* iridium (Ir) (Fm-3m), H_i-O_Ir defect pair (O off-center), supercell: 108 sites, separation: 5.18 Å, shared host neighbors: none, Ir neighbors: 6 for H, 3 for O: r2SCAN displacement of O off the lattice site 1.11 Å